Simulation summary

PBE0-D3(BJ)/SMD//B3LYP-D4 with 12 explicit outer waters gives [Co(H2PO4)(H2O)5]²⁺ + H2PO4⁻ = [Co(H2PO4)2(H2O)4]⁺ + H2O (aqueous) (ligand, in any protonation state: phosphate) (remark: the same calculation in ωB97M-V/SMD missed its lab check; the method's mean absolute error on like measurements is 3.3 log units; a structure keeps a stray imaginary mode) a log10 of the stability constant at 25 °C of 4.1.

ωB97M-V/C-PCM//B3LYP-D4 with no outer waters predicts that the formation of [Rh(SO4)(H2O)5]⁺ and H2O from [Rh(H2O)6]³⁺ and SO4²⁻ in aqueous solution (ligand, in any protonation state: sulfate) (remark: the same calculation in ωB97M-V/SMD missed its lab check) has a log10 of the stability constant at 25 °C of 33.5.

LC-ωPBE-D3(BJ)/SMD//B3LYP-D4 with no outer waters gives the ligand substitution [Sn(C2H9N2)(OH)(H2O)3]²⁺ + C2H8N2 ⇄ [Sn(C2H8N2)(C2H9N2)(OH)]²⁺ + 3 H2O in aqueous medium (ligand, in any protonation state: ethylenediamine) (remark: the same calculation in ωB97M-V/SMD missed its lab check; the method's mean absolute error on like measurements is 10.4 log units) a log10 of the stability constant at 25 °C of 13.5.

r²SCAN-D4/SMD//B3LYP-D4 with no outer waters predicts that [Pb(C3H4N2)(H2O)3]²⁺ + C3H4N2 ⇌ [Pb(C3H4N2)2(H2O)2]²⁺ + H2O in water (ligand, in any protonation state: imidazole) (remark: the same calculation in ωB97M-V/SMD missed its lab check; the method's mean absolute error on like measurements is 10.1 log units) has a log10 of the stability constant at 25 °C of 1.2.

PBE0-D3(BJ)/SMD//B3LYP-D4 with 12 explicit outer waters predicts that Pd(C2H4NO2)(H2O)2+ + C2H4NO2- = Pd(C2H4NO2)2 + 2 H2O (in aqueous solution) (ligand, in any protonation state: glycinate) (remark: the same calculation in ωB97M-V/SMD missed its lab check; the method's mean absolute error on like measurements is 3.3 log units) has a log10 of the stability constant at 25 °C of 13.5.

PBE0-D3(BJ)/SMD//B3LYP-D4 with no outer waters gives CH4N2O binding to [Ce(H2O)8]³⁺ in water (giving [Ce(CH4N2O)(H2O)7]³⁺ + H2O) (ligand, in any protonation state: urea) (remark: the same calculation in ωB97M-V/SMD missed its lab check; the method's mean absolute error on like measurements is 10.0 log units) a log10 of the stability constant at 25 °C of 1.0.

PBE0-D3(BJ)/SMD//B3LYP-D4 with 12 explicit outer waters predicts that the aqueous equilibrium [Cu(C2H3O2)2]⁻ + C2H3O2⁻ ⇌ [Cu(C2H3O2)3]²⁻ (ligand, in any protonation state: acetate) (remark: the same calculation in ωB97M-V/SMD missed its lab check; the method's mean absolute error on like measurements is 3.3 log units) has a log10 of the stability constant at 25 °C of -0.5.

PBE0-D3(BJ)/SMD//B3LYP-D4 with 12 explicit outer waters gives the aqueous equilibrium [Mn(C3H4N2)(H2O)5]²⁺ + C3H4N2 ⇌ [Mn(C3H4N2)2(H2O)4]²⁺ + H2O (ligand, in any protonation state: imidazole) (remark: the same calculation in ωB97M-V/SMD missed its lab check; the method's mean absolute error on like measurements is 3.3 log units) a log10 of the stability constant at 25 °C of 2.7.

ωB97M-V/SMD//B3LYP-D4 with no outer waters gives [Sc(H3SiO4)(H2O)5]²⁺ + H3SiO4⁻ = [Sc(H3SiO4)2(H2O)4]⁺ + H2O (aqueous) (ligand, in any protonation state: silicate) (remark: this method missed its lab check; the method's mean absolute error on like measurements is 9.3 log units) a log10 of the stability constant at 25 °C of 15.2 and a standard Gibbs free energy change for the reaction at 25 °C of -86.7 kJ mol⁻¹.

ωB97M-V/C-PCM//B3LYP-D4 with no outer waters gives the aqueous equilibrium [Cu(H2O)4]⁺ + C9H6NO⁻ ⇌ [Cu(C9H6NO)(H2O)] + 3 H2O (ligand, in any protonation state: 8-hydroxyquinolinate) (remark: the same calculation in ωB97M-V/SMD missed its lab check) a log10 of the stability constant at 25 °C of 15.8.

r²SCAN-D4/SMD//B3LYP-D4 with no outer waters predicts that the formation of [Ce(SO3)(H2O)7]⁺ and H2O from [Ce(H2O)8]³⁺ and SO3²⁻ in aqueous solution (ligand, in any protonation state: sulfite) (remark: the same calculation in ωB97M-V/SMD missed its lab check; the method's mean absolute error on like measurements is 10.1 log units; Ce's f orbital was held fixed, which can move it by several kJ/mol) has a log10 of the stability constant at 25 °C of 18.3.

r²SCAN-D4/SMD//B3LYP-D4 with no outer waters gives the reaction [RuBr(H2O)5]²⁺(aq) + Br⁻(aq) ⇌ [RuBr2(H2O)4]⁺(aq) + H2O (remark: the same calculation in ωB97M-V/SMD missed its lab check; the method's mean absolute error on like measurements is 10.1 log units) a log10 of the stability constant at 25 °C of 12.1.

r²SCAN-D4/SMD//B3LYP-D4 with no outer waters predicts that the aqueous equilibrium [V(H2O)6]³⁺ + NH2OH ⇌ [V(NH2OH)(H2O)5]³⁺ + H2O (ligand, in any protonation state: hydroxylamine) (remark: the same calculation in ωB97M-V/SMD missed its lab check; the method's mean absolute error on like measurements is 10.1 log units) has a log10 of the stability constant at 25 °C of 10.4.

PBE0-D3(BJ)/SMD//B3LYP-D4 with 12 explicit outer waters predicts that the reaction [Sc(H2O)7]³⁺ + C6H4O2²⁻ ⇌ [Sc(C6H4O2)(H2O)4]⁺ + 3 H2O in aqueous solution (ligand, in any protonation state: catecholate) (remark: the same calculation in ωB97M-V/SMD missed its lab check; the method's mean absolute error on like measurements is 3.3 log units) has a log10 of the stability constant at 25 °C of 23.4.

PBE0-D3(BJ)/SMD//B3LYP-D4 with no outer waters gives Sn(C2H4O2)(OH)(H2O)2+ + C2H3O2- = Sn(C2H3O2)2(H2O)2 + H2O (aqueous) (ligand, in any protonation state: acetate) (remark: the same calculation in ωB97M-V/SMD missed its lab check; the method's mean absolute error on like measurements is 10.0 log units) a log10 of the stability constant at 25 °C of 8.6.

r²SCAN-D4/SMD//B3LYP-D4 with no outer waters predicts that the formation of [Ce(H2P2O7)(H2O)7]⁺ and H2O from [Ce(H2O)8]³⁺ and H2P2O7²⁻ in aqueous solution (ligand, in any protonation state: pyrophosphate) (remark: the same calculation in ωB97M-V/SMD missed its lab check; the method's mean absolute error on like measurements is 10.1 log units; Ce's f orbital was held fixed, which can move it by several kJ/mol) has a log10 of the stability constant at 25 °C of 15.0.

ωB97M-V/SMD//B3LYP-D4 with no outer waters gives [Bi(C2H3O2)(H2O)6]²⁺ + C2H3O2⁻ = [Bi(C2H3O2)2(H2O)5]⁺ + H2O (aqueous) (ligand, in any protonation state: acetate) (remark: this method missed its lab check; the method's mean absolute error on like measurements is 9.3 log units) a log10 of the stability constant at 25 °C of 8.2 and a standard Gibbs free energy change for the reaction at 25 °C of -46.6 kJ mol⁻¹.

r²SCAN-D4/SMD//B3LYP-D4 with 12 explicit outer waters predicts that the aqueous equilibrium [Cu(C5H7O2)(H2O)] + C5H7O2⁻ ⇌ [Cu(C5H7O2)2]⁻ + H2O (ligand, in any protonation state: acetylacetonate) (remark: the same calculation in ωB97M-V/SMD missed its lab check; the method's mean absolute error on like measurements is 2.9 log units) has a log10 of the stability constant at 25 °C of 5.1.

ωB97M-V/C-PCM//B3LYP-D4 with no outer waters predicts that [Rh(H2O)6]³⁺ + C3H3N2⁻ ⇌ [Rh(C3H4N2)(OH)(H2O)4]²⁺ + H2O in water (ligand, in any protonation state: imidazole) (remark: the same calculation in ωB97M-V/SMD missed its lab check) has a log10 of the stability constant at 25 °C of 45.6.

PBE0-D3(BJ)/SMD//B3LYP-D4 with 12 explicit outer waters gives the aqueous equilibrium [Co(H2O)6]²⁺ + C4H5NO4²⁻ ⇌ [Co(C4H5NO4)(H2O)3] + 3 H2O (ligand, in any protonation state: L-aspartate) (remark: the same calculation in ωB97M-V/SMD missed its lab check; the method's mean absolute error on like measurements is 3.3 log units) a log10 of the stability constant at 25 °C of 15.7.

r²SCAN-D4/SMD//B3LYP-D4 with 12 explicit outer waters predicts that the aqueous equilibrium [Ce(H2O)8]³⁺ + C2H4O7P2⁴⁻ ⇌ [Ce(C2H4O7P2)(H2O)4]⁻ + 4 H2O (ligand, in any protonation state: 1-hydroxyethane-1,1-diphosphonate) (remark: the same calculation in ωB97M-V/SMD missed its lab check; the method's mean absolute error on like measurements is 2.9 log units; Ce's f orbital was held fixed, which can move it by several kJ/mol) has a log10 of the stability constant at 25 °C of 18.1.

r²SCAN-D4/SMD//B3LYP-D4 with no outer waters predicts that the aqueous equilibrium [Cu(NH2OH)2(H2O)4]²⁺ + NH2OH ⇌ [Cu(NH2OH)3(H2O)3]²⁺ + H2O (ligand, in any protonation state: hydroxylamine) (remark: the same calculation in ωB97M-V/SMD missed its lab check; the method's mean absolute error on like measurements is 10.1 log units) has a log10 of the stability constant at 25 °C of 3.8.

ωB97M-V/C-PCM//B3LYP-D4 with no outer waters predicts that the C3H2O4²⁻ binding step [In(C3H2O4)2(H2O)2]⁻ + C3H2O4²⁻ ⇌ [In(C3H2O4)3]³⁻ + 2 H2O in water (ligand, in any protonation state: malonate) (remark: the same calculation in ωB97M-V/SMD missed its lab check; a structure keeps a stray imaginary mode) has a log10 of the stability constant at 25 °C of 18.6.

ωB97M-V/C-PCM//B3LYP-D4 with no outer waters gives the aqueous complexation equilibrium Cu(H2O)4⁺ + C6H18N4 = Cu(C6H18N4)⁺ + 4 H2O (ligand, in any protonation state: triethylenetetramine) (remark: the same calculation in ωB97M-V/SMD missed its lab check) a log10 of the stability constant at 25 °C of 26.5.